{"compound": "RbVBr3", "space_group": "P63/mmc", "system": "neutral V vacancy, 30-atom cell", "method": "HSE", "theoretical width of the largest electronic gap close to E_F [eV]": 1.652, "net magnetic moment of the simulation cell (spin only) [μ_B]": 13, "largest local magnetic moment (spin contribution) [μ_B]": 2.482}
{"compound": "ordered In₀.₆Ga₀.₄N", "space_group": "Imm2, #44", "method": "r²SCAN", "theoretical width of the largest electronic gap close to E_F [eV]": 0.452, "theoretical energy gap between occupied and unoccupied states [eV]": 0.452}
{"compound": "stannite HgCu₂GeS₄", "system": "Se atom occupying a Hg lattice site (Se(Hg)), 1 of 4 replaced", "method": "CAM-B3LYP", "theoretical width of the largest electronic gap close to E_F [eV]": 3.880, "theoretical energy gap between occupied and unoccupied states [eV]": 3.880, "experiment": "undoped HgCu2GeS4 (high-temperature orthorhombic, Pmn21): band gap = 1.6 eV"}
{"compound": "SiO2", "space_group": "Ibam", "system": "Cd substituting for Si (site 2 of 2), 16.7% Cd", "method": "TASK", "theoretical width of the largest electronic gap close to E_F [eV]": 5.295, "theoretical energy gap between occupied and unoccupied states [eV]": 0.025, "experiment": "undoped SiO2 (phase not stated): band gap = 9.0 eV (indirect)"}
{"compound": "Au₅Ba₂Rb₁₃Br₁₀", "space_group": "P1, #1", "system": "short dopant–dopant distance", "method": "rev-vdW-DF2", "theoretical width of the largest electronic gap close to E_F [eV]": 2.656, "theoretical energy gap between occupied and unoccupied states [eV]": 0.000}
{"compound": "In₁₆Au₁₅AgHf₁₆", "space_group": "I4̄3m, #217", "method": "HSE", "theoretical width of the largest electronic gap close to E_F [eV]": 0.525, "theoretical energy gap between occupied and unoccupied states [eV]": 0.525}
{"compound": "MgCd5STe5", "space_group": "P3m1", "system": "neutral Te vacancy (site 4 of 5), 36-atom cell", "method": "HSE", "theoretical width of the largest electronic gap close to E_F [eV]": 1.313, "theoretical energy gap between occupied and unoccupied states [eV]": 1.313}
{"compound": "PbTi3O7", "space_group": "P21/m", "method": "GW (G0W0@r2SCAN)", "theoretical width of the largest electronic gap close to E_F [eV]": 3.884, "theoretical energy gap between occupied and unoccupied states [eV]": 3.884}